DFT results

Task: estimate the DFT-r2SCAN result for Ba3AgCdS3F3 (space group P-4m2).
Answer: G 27 GPa and Young modulus 69 GPa

Task: estimate the r2SCAN+rVV10 result for GaInSe3 (space group R3m, No. 160).
Answer: theoretical band gap 0.8 eV

Task: estimate the DFT-r2SCAN result for the (001) surface of YNi4Si (space group Cmmm) (remark: on the YNi2 side of (001), with the saddle 0.18 eV below the gas).
Answer: dissociative adsorption barrier of gas-phase NH3 (r2SCAN) 0.00 eV

Task: estimate the DFT-r2SCAN result for the (013) surface of Ag4Al3Cd2 (space group Amm2, No. 38).
Answer: surface energy 0.7 J m⁻²

Task: estimate the DFT-PBEsol result for the (01-18) surface of SrScHf2N4 (space group R-3m).
Answer: surface energy 1.2 J m⁻²

Task: estimate the DFT-r2SCAN result for LaO6SbTi (space group P312, No. 149).
Answer: bulk modulus K 145 GPa

Task: estimate the r2SCAN+rVV10 result for GaAl3Sb2As2 (space group P-4m2).
Answer: mass density 4.40 g/cm3, ΔE vs. competing phases 30 meV per atom and cohesive energy 3.63 eV per atom

Q: What does DFT-r2SCAN give for the (-311) surface of Hf15O32Os (space group P1, No. 1)?
A: The surface energy is 1.2 J m⁻².

Task: estimate the r2SCAN+rVV10 result for InNb3O6 (space group P-62m, No. 189).
Answer: G 40 GPa and Young modulus 102 GPa

Task: estimate the DFT-r2SCAN result for CaN4Y4 (space group R3m, No. 160).
Answer: G 49 GPa and Young modulus 126 GPa

Q: What does DFT-r2SCAN give for Nd2ScSi2 (space group P4/mbm, No. 127)?
A: The E_form is -0.8 eV per atom.

Task: estimate the DFT-r2SCAN result for Y6Ni23 (space group P3m1).
Answer: mean atomic volume 14 A^3/atom

Task: estimate the DFT-HSE06 result for O8Te2Zr (space group P2, No. 3).
Answer: theoretical band gap 4.4 eV

Task: estimate the DFT-r2SCAN result for O5Ta2 (space group I4/mmm, No. 139).
Answer: mass density 7.40 g/cm3, ΔE vs. competing phases 41 meV per atom and cohesive energy 7.31 eV per atom
When O5Ta2 (phase not stated) is measured, the density is 8.2 g/cm³ (printed as specific gravity). When O5Ta2 (rhombic) is measured, the cohesive energy is 7.1745 eV per atom (0 K).

Q: What does DFT-r2SCAN give for N3O6Ti7 (space group P-31m, No. 162)?
A: The E_form is -2.7 eV per atom.

Task: estimate the DFT-r2SCAN result for a hydrogen interstitial in Be2CoCu (space group P4/mmm, No. 123).
Answer: Δμ_tot of the cell upon incorporation of a single H atom 0.00 Bohr magnetons

Q: What does DFT-r2SCAN give for CGeSc2 (space group P63/mmc, No. 194)?
A: The bulk modulus K is 109 GPa.

Task: estimate the r2SCAN+rVV10 result for InSbTh2 (space group R-3m, No. 166).
Answer: mass density 8.98 g/cm3, cohesive energy 5.16 eV per atom and DOS at E_F 0.319 per eV per atom

Q: What does derived from HSE06, and from the study of doping limits (r2SCAN, against HSE06's band edges) give for ordered Ba0.5Sr0.5V2N4 (space group P-31m, No. 162)?
A: The doping-limit window width is 2.03 eV.

Q: What does r2SCAN, with a core hole give for Cu3Ga (space group I4/mmm, No. 139) (element: Cu)?
A: The mean Cu 2p3/2 BE (with core hole) is 933.21 eV and the range of Cu 2p3/2 core-level binding energies across sites is 0.02 eV.

Q: What does DFT-r2SCAN give for MnO4Ti (space group P21212, No. 18)?
A: The G is 121 GPa and the Young modulus is 310 GPa.

Task: estimate the r2SCAN+U result for Cs3Mo2O24S6V (space group P-1, No. 2).
Answer: G 21 GPa and Young modulus 50 GPa

Task: estimate the DFT-r2SCAN result for the (11-2) surface of Ca2MgO6Te (space group P21/c, No. 14).
Answer: surface energy 1.5 J m⁻²

Q: What does DFT-r2SCAN give for the (10-12) surface of NbP (space group P63/mmc, No. 194)?
A: The work function Φ is 4.5 eV.